Calculations on HfN (Fm3̄m) (under [111] uniaxial tensile stress) with DFT (r2SCAN) (remark: past the first instability in r2SCAN) yield a true tensile stress (at 50% tensile strain) of 96.4 GPa.
With RPBE, we obtain for an ordered alloy with Cd on 1 of 16 Mo sites in Mo (Im-3m) (neutral Mo15Cd cell of symmetry Pm-3m, in tension along [100], other stresses relaxed) a true tensile stress (at 1% tensile strain) of 2.78 GPa, a true tensile stress (at 2.5% tensile strain) of 6.65 GPa, a true tensile stress (at 5% tensile strain) of 12.2 GPa, a true tensile stress (at 7.5% tensile strain) of 16.6 GPa, a true tensile stress (at 10% tensile strain) of 19.5 GPa and a true tensile stress (at 11.7% tensile strain) of 19.9 GPa.
With r²SCAN+rVV10, we obtain for WS₂ (P6₃/mmc) (2H polytype, [101̄0] uniaxial tension, all other stress components zero) a true tensile stress (at 1% tensile strain) of 2.35 GPa, a true tensile stress (at 2.5% tensile strain) of 5.62 GPa, a true tensile stress (at 5% tensile strain) of 10.5 GPa, a true tensile stress (at 7.5% tensile strain) of 14.7 GPa, a true tensile stress (at 10% tensile strain) of 18.2 GPa and a true tensile stress (at 12.5% tensile strain) of 21.2 GPa.
With RPBE, we obtain for ordered Sb-for-P substitution (1 per 8 P sites) in InP (F4̄3m) (In₈P₇Sb (F4̄3m), uncharged cell, stretched in the [111] direction with all other strains free to relax) a true tensile stress (at 1% tensile strain) of 0.86 GPa, a true tensile stress (at 2.5% tensile strain) of 2.16 GPa, a true tensile stress (at 5% tensile strain) of 4.15 GPa, a true tensile stress (at 7.5% tensile strain) of 5.89 GPa, a true tensile stress (at 10% tensile strain) of 7.23 GPa and a true tensile stress (at 12.5% tensile strain) of 8.07 GPa.
Calculations on Ru (Fm3̄m) (under [210] uniaxial tensile stress) with DFT (r2SCAN) (remark: past the first instability in r2SCAN) yield a true tensile stress (at 20% tensile strain) of 36.7 GPa.
With DFT (r2SCAN), we obtain for an ordered alloy with La on 1 of 16 Cu sites in Cu (Fm-3m) (neutral Cu15La cell of symmetry Im-3m, in tension along [110], other stresses relaxed) (remark: so low a stress is rough, and there may be a later peak) a true tensile stress (at 6.2% tensile strain) of 1.37 GPa and a true tensile stress (at 7.5% tensile strain) of 1.19 GPa.
Calculations on ordered Y-for-Al substitution (1 per 4 Al sites) in AlN (P6₃mc) (wurtzite-type, uncharged Al₃YN₄ cell in space group P3m1 with full (0001) monolayers of Y, [0001] tensile loading with all other stresses relaxed to zero) with DFT (r2SCAN) (remark: the cell distorts with no load, and only one orientation of that was followed; a plane has slipped, so the cell is no longer wurtzite) yield a true tensile stress (at 13.8% tensile strain) of 34.1 GPa and a true tensile stress (at 17.5% tensile strain) of 30.4 GPa.
With DFT (r2SCAN), we obtain for ordered Mg-for-Ga substitution (1 per 8 Ga sites) in GaN (P6₃mc) (wurtzite phase, neutral Ga₇MgN₈ cell with P3m1 symmetry, under uniaxial tensile stress in the [0001] direction) (remark: run without spin, though a magnetic state lies lower at the highest stress) a true tensile stress (at 13.6% tensile strain) of 32.3 GPa and a true tensile stress (at 15% tensile strain) of 31.7 GPa.
With DFT-PBEsol, we obtain for MoP (P6̄m2) (WC prototype, [0001] tensile loading, all other stresses zero) (remark: past the first instability in r2SCAN) a true tensile stress (at 32.5% tensile strain) of 49.7 GPa, a true tensile stress (at 35% tensile strain) of 51.1 GPa, a true tensile stress (at 37.5% tensile strain) of 51.7 GPa, a true tensile stress (at 40% tensile strain) of 50.8 GPa and a true tensile stress (at 42.5% tensile strain) of 47.7 GPa.
With DFT-PBEsol, we obtain for RuSi (Pm-3m) (in tension along [221], other stresses relaxed) (remark: past the first instability in r2SCAN) a true tensile stress (at 22.5% tensile strain) of 23.2 GPa, a true tensile stress (at 25% tensile strain) of 23.3 GPa, a true tensile stress (at 27.5% tensile strain) of 23.2 GPa, a true tensile stress (at 30% tensile strain) of 22.9 GPa and a true tensile stress (at 32.5% tensile strain) of 22.7 GPa.
With DFT (r2SCAN), we obtain for GeTe (R3m) (polar rhombohedral structure, in uniaxial strain normal to (11-20), lateral lattice held) a true tensile stress (at 1.2% tensile strain) of 1.08 GPa and a true tensile stress (at 3% tensile strain) of 2.50 GPa.
Calculations on Mo₃Si (Pm3̄n) (Cr₃Si prototype, [100] tensile loading, all other stresses zero) with DFT-PBEsol (remark: past the first instability in r2SCAN) yield a true tensile stress (at 20% tensile strain) of 38.8 GPa, a true tensile stress (at 22.5% tensile strain) of 39.8 GPa, a true tensile stress (at 25% tensile strain) of 40.4 GPa, a true tensile stress (at 27.5% tensile strain) of 40.8 GPa, a true tensile stress (at 30% tensile strain) of 41.0 GPa and a true tensile stress (at 32.5% tensile strain) of 41.1 GPa.
With DFT (r2SCAN), we obtain for V (Im3̄m) (under [100] uniaxial tensile stress) a true tensile stress (at 1% tensile strain) of 1.64 GPa, a true tensile stress (at 2.5% tensile strain) of 4.03 GPa and a true tensile stress (at 5% tensile strain) of 7.77 GPa.
Calculations on TiAl (P4/mmm) (L10 structure, in uniaxial strain normal to (001), lateral lattice held) with RPBE yield a true tensile stress (at 1.2% tensile strain) of 1.95 GPa and a true tensile stress (at 3% tensile strain) of 4.70 GPa.
With RPBE, we obtain for Al₂Pt (Fm3̄m) (fluorite phase, constant 2 GPa hydrostatic tensile prestress, uniaxial tension along [100] with all other stresses relaxed, stress and strain measured from the prestressed state) (remark: past the first instability in r2SCAN) a true tensile stress (at 25% tensile strain) of 17.6 GPa, a true tensile stress (at 27.5% tensile strain) of 19.5 GPa, a true tensile stress (at 30% tensile strain) of 21.2 GPa, a true tensile stress (at 32.5% tensile strain) of 23.1 GPa, a true tensile stress (at 35% tensile strain) of 24.9 GPa and a true tensile stress (at 37.5% tensile strain) of 26.4 GPa.
With DFT-PBEsol, we obtain for SiC (P63mc) (wurtzite structure, in tension along [2-1-10], other stresses relaxed) a true tensile stress (at 1% tensile strain) of 4.63 GPa, a true tensile stress (at 2.5% tensile strain) of 11.1 GPa, a true tensile stress (at 5% tensile strain) of 21.0 GPa, a true tensile stress (at 7.5% tensile strain) of 29.5 GPa, a true tensile stress (at 10% tensile strain) of 36.8 GPa and a true tensile stress (at 12.5% tensile strain) of 43.0 GPa.
With optB88-vdW, we obtain for SnS₂ (P3̄m1) (1T, tension along [21̄1̄0], other stresses relaxed) (remark: past the first instability in r2SCAN+rVV10) a true tensile stress (at 32.5% tensile strain) of 10.1 GPa and a true tensile stress (at 35% tensile strain) of 9.97 GPa.
Calculations on Ge (P6₃/mmc) (hexagonal-diamond structure, in tension along [0001], other stresses relaxed) with DFT-PBEsol yield a true tensile stress (at 15% tensile strain) of 13.8 GPa, a true tensile stress (at 17.5% tensile strain) of 14.0 GPa and a true tensile stress (at 20% tensile strain) of 13.6 GPa.
Calculations on Al3Sc (Pm-3m) (L12 structure, under a constant hydrostatic pressure of 8 GPa, in tension along [111], other stresses relaxed, stress and strain counted from the hydrostatic state) with RPBE yield a true tensile stress (at 30% tensile strain) of 22.4 GPa, a true tensile stress (at 32.5% tensile strain) of 22.4 GPa, a true tensile stress (at 35% tensile strain) of 22.2 GPa, a true tensile stress (at 37.5% tensile strain) of 22.0 GPa and a true tensile stress (at 40% tensile strain) of 21.6 GPa.
Calculations on TaAl3 (I4/mmm) (D022 structure, in uniaxial strain normal to (001), lateral lattice held) with DFT-PBEsol yield a true tensile stress (at 1.2% tensile strain) of 3.37 GPa, a true tensile stress (at 3% tensile strain) of 8.01 GPa, a true tensile stress (at 6% tensile strain) of 14.7 GPa, a true tensile stress (at 9% tensile strain) of 20.1 GPa, a true tensile stress (at 12% tensile strain) of 24.2 GPa and a true tensile stress (at 15% tensile strain) of 27.3 GPa.
With DFT (r2SCAN), we obtain for ordered Sc-for-Ti substitution (1 per 8 Ti sites) in TiN (Fm3̄m) (neutral Ti7ScN8 cell of symmetry Fm-3m, in tension along [100], other stresses relaxed) a true tensile stress (at 15% tensile strain) of 33.1 GPa, a true tensile stress (at 17.5% tensile strain) of 32.5 GPa and a true tensile stress (at 20% tensile strain) of 31.4 GPa.
With DFT-PBEsol, we obtain for Al₃Ni₂ (P3̄m1) (Ni2Al3-type (D5₁₃), [21̄1̄0] uniaxial-stress tension) a true tensile stress (at 15% tensile strain) of 23.2 GPa.
With DFT (r2SCAN), we obtain for MgF₂ (P4₂/mnm) (rutile-type structure, uniaxial tension along [001], other stresses relaxed) a true tensile stress (at 1% tensile strain) of 1.74 GPa, a true tensile stress (at 2.5% tensile strain) of 4.19 GPa, a true tensile stress (at 5% tensile strain) of 7.95 GPa, a true tensile stress (at 7.5% tensile strain) of 11.3 GPa, a true tensile stress (at 10% tensile strain) of 14.2 GPa and a true tensile stress (at 12.5% tensile strain) of 16.6 GPa.
With DFT-PBEsol, we obtain for HfC (Fm3̄m) (under [110] uniaxial tensile stress) (remark: past the first instability in r2SCAN) a true tensile stress (at 17.5% tensile strain) of 51.5 GPa, a true tensile stress (at 20% tensile strain) of 54.8 GPa, a true tensile stress (at 22.5% tensile strain) of 57.2 GPa, a true tensile stress (at 25% tensile strain) of 58.6 GPa, a true tensile stress (at 27.5% tensile strain) of 59.3 GPa and a true tensile stress (at 30% tensile strain) of 59.3 GPa.
Calculations on Al₃V (I4/mmm) (D0₂₂-type, tensile strain along [110] with all other stress components relaxed) with DFT (r2SCAN) yield a true tensile stress (at 15% tensile strain) of 24.5 GPa, a true tensile stress (at 17.5% tensile strain) of 25.5 GPa, a true tensile stress (at 20% tensile strain) of 25.3 GPa and a true tensile stress (at 22.5% tensile strain) of 23.8 GPa.
Calculations on Ni (Fm3̄m) (under [211] uniaxial tensile stress) with RPBE yield a true tensile stress (at 1% tensile strain) of 2.33 GPa, a true tensile stress (at 2.5% tensile strain) of 5.58 GPa, a true tensile stress (at 5% tensile strain) of 10.3 GPa and a true tensile stress (at 7.5% tensile strain) of 14.0 GPa.
Calculations on ScN (Fm3̄m) (under [110] uniaxial tensile stress) with DFT-PBEsol yield a true tensile stress (at 1% tensile strain) of 3.89 GPa, a true tensile stress (at 2.5% tensile strain) of 9.33 GPa and a true tensile stress (at 5% tensile strain) of 17.4 GPa.
Calculations on ZrN (Fm-3m) (in tension along [111], other stresses relaxed) with RPBE (remark: past the first instability in r2SCAN) yield a true tensile stress (at 35% tensile strain) of 79.2 GPa, a true tensile stress (at 37.5% tensile strain) of 81.0 GPa, a true tensile stress (at 40% tensile strain) of 82.0 GPa, a true tensile stress (at 42.5% tensile strain) of 82.4 GPa, a true tensile stress (at 45% tensile strain) of 81.7 GPa and a true tensile stress (at 47.5% tensile strain) of 80.2 GPa.
Calculations on VSi₂ (P6₂22) (C40, tension ∥ [21̄1̄0], all other σij = 0) with DFT (r2SCAN) (remark: run without spin, though a magnetic state lies lower at the highest stress) yield a true tensile stress (at 15% tensile strain) of 30.4 GPa, a true tensile stress (at 17.5% tensile strain) of 31.2 GPa, a true tensile stress (at 20% tensile strain) of 31.1 GPa and a true tensile stress (at 22.5% tensile strain) of 30.4 GPa.
With RPBE, we obtain for GaSb (F4̄3m) (under [111] uniaxial tensile stress) a true tensile stress (at 1% tensile strain) of 0.79 GPa, a true tensile stress (at 2.5% tensile strain) of 1.95 GPa, a true tensile stress (at 5% tensile strain) of 3.67 GPa, a true tensile stress (at 7.5% tensile strain) of 5.10 GPa, a true tensile stress (at 10% tensile strain) of 6.21 GPa and a true tensile stress (at 12.5% tensile strain) of 6.96 GPa.
With RPBE, we obtain for Ag (Fm3̄m) (under [111] uniaxial tensile stress) a true tensile stress (at 1% tensile strain) of 0.85 GPa, a true tensile stress (at 2.5% tensile strain) of 2.10 GPa, a true tensile stress (at 5% tensile strain) of 4.04 GPa and a true tensile stress (at 7.5% tensile strain) of 5.68 GPa.
With DFT-PBEsol, we obtain for AlCo (Pm3̄m) (under [100] uniaxial tensile stress) a true tensile stress (at 1% tensile strain) of 1.98 GPa, a true tensile stress (at 2.5% tensile strain) of 4.45 GPa, a true tensile stress (at 5% tensile strain) of 7.74 GPa, a true tensile stress (at 7.5% tensile strain) of 10.6 GPa, a true tensile stress (at 10% tensile strain) of 13.0 GPa and a true tensile stress (at 12.5% tensile strain) of 14.5 GPa.